1. amorphous InGaZnO4, O atom (neighbours Ga at 1.86 Å (which has 5 O), Zn at 2.13 Å (5 O), In at 2.23 Å (6 O), In at 2.34 Å (6 O)), defect-free, quenched sample 6, 1 eV broadening, energy scale calibrated to ZnO's measured peak: r²SCAN with a full core hole (remark: not checked against measurements; a learned potential made the glass) O K-edge XAS peak cross-section (1st of 3 peaks) 1.33 Mb, O K-edge XAS peak cross-section (peak 2 of 3) 0.54 Mb, O K-edge NEXAFS cross section at the 3rd of 3 maxima 0.47 Mb
2. amorphous In-Ga oxide (In:Ga = 3:1), O atom (of a hydroxyl; neighbours In at 2.20 Å (which has 6 O), In at 2.27 Å (6 O), In at 2.37 Å (5 O); H at 0.977 Å; 0.98 Å from the defect) at interstitial H (charge +1; as a hydroxyl; nearest metals In at 2.5 Å, In at 2.7 Å, In at 2.7 Å, In at 2.9 Å and In at 3.2 Å), 1 eV broadening, energy scale calibrated to ZnO's measured peak: LAK with a full core hole on r²SCAN geometries (remark: not checked against measurements; a learned potential made the glass) O K-edge XAS peak cross-section (1st of 3 peaks) 1.63 Mb, O K-edge XAS peak cross-section (peak 2 of 3) 0.75 Mb, O K-edge NEXAFS cross section at the 3rd of 3 maxima 0.40 Mb